Computed values

Within an optimally tuned hybrid (PBE-based), Ra2MgF6 (I4/mmm, no. 139) is found to have a tuned fraction of short-range exact exchange of 41.2 % and a spread of the Wannier function used for tuning of 1.17 Å².
K2VCl6 (I4/mmm, no. 139) was studied in r2SCAN+U, where its average volume per atom equals 25.9 A^3/atom.
Within GGA-PBE, Ta7Ni6 (R-3m, no. 166) is found to have an average volume per atom of 14.6 A^3/atom.
CaSO4 (I41/amd, no. 141) was studied in G0W0@r2SCAN, before the exciton, where its one-shot GW bandgap before subtracting the exciton binding energy equals 9.78 eV.
SrCu2S2 (C2/m, no. 12) was studied in r2SCAN meta-GGA, where its electronic part of the relative permittivity at the r²SCAN level equals 5.91.
Within r2SCAN+U, CdMn3O4 (P-43m, no. 215) is found to have a formation energy from the elements of -1.77 eV atom⁻¹.
Within r2SCAN+D4, PNH3Cl3 (Cmc21, no. 36) (ISPIN = 1) is found to have a D_calc of 1.84 g/cm3.
Within r2SCAN meta-GGA, CsRuBr6 (F-43m, no. 216) is found to have a highest magnetic moment on any atom of 1.89 μ_B, a volume magnetization μ_0M of 0.00 T and an E(lowest non-FM order) − E(FM) of -11 meV per magnetic atom.
Within an optimally tuned hybrid with spin-orbit coupling, Rb2Ge2O3 (I213, no. 199) is found to have a computed E_gap of 3.50 eV.
Fe5Rh3O12 (P1) was studied in r2SCAN meta-GGA, where its D_calc equals 6.29 g/cm3, its decomposition energy ΔE_d (compound minus competing phases) equals 43 meV atom⁻¹ and its atomization energy per atom equals 5.03 eV atom⁻¹.
Within r2SCAN meta-GGA, MgWO4 (I41/amd, no. 141) is found to have a D_calc of 5.94 g/cm3, a decomposition energy ΔE_d (compound minus competing phases) of 135 meV atom⁻¹ and an atomization energy per atom of 6.03 eV atom⁻¹. Measurements on MgWO4 (P2/c) find a density of 6.89 g/cm³.
Within HSE06 hybrid DFT, Cu2S (Fm-3m) is found to have a computed E_gap of 0.37 eV. When Cu2S (P21/c) is measured, the band gap is 1.2 eV (indirect).
NaGaTe2 (I4/mcm, no. 140) was studied in r2SCAN+rVV10, where its computed minimum direct band gap equals 0.63 eV.
Within r2SCAN meta-GGA, LiNbO3-type PbZnO3 is found to have a K_0 of 149 GPa.
VP2O7 (Fdd2, no. 43) was studied in r2SCAN meta-GGA, where its highest magnetic moment on any atom equals 0.70 μ_B, its volume magnetization μ_0M equals 0.00 T and its E(lowest non-FM order) − E(FM) equals -1 meV per magnetic atom.
Si2Te3I2 (P-1, no. 2) was studied in r2SCAN+D4, where its formation energy from the elements equals -0.17 eV atom⁻¹.